Simulation summary

Crystal	Symmetry	Method	L*	CIELAB a*	CIE 1976 b* coordinate	C* value in CIELAB color space
Ca2Ir4Ga3Al	P-4m2	r2SCAN meta-GGA	81	-1	0.00	1
Cu5Ga	C2/m	r2SCAN meta-GGA	85	10	17	20
ZrAgB	R3m	r2SCAN meta-GGA	79	5	6	7
Sr2Pd3Sb	R-3m	r2SCAN meta-GGA	78	-3	6	6
Y2SbS	R-3m	r2SCAN+rVV10	60	5	-9	10
Pd6Ag5Te	Immm	r2SCAN meta-GGA	80	1	6	6
CaMn2C2	I4/mmm	r2SCAN meta-GGA	69	3	13	14
La3Mg7Ag4	C2/m	r2SCAN meta-GGA	85	-1	7	7
Sr3PtCu	P2_1/m	r2SCAN meta-GGA	72	2	7	7
La2Pd2SbAs	P-6m2	r2SCAN meta-GGA	73	3	7	8
HgCdTeS	R3m	r2SCAN+rVV10	62	-2	-1	2
La5Au2Si2	Cmce	r2SCAN meta-GGA	75	3	5	6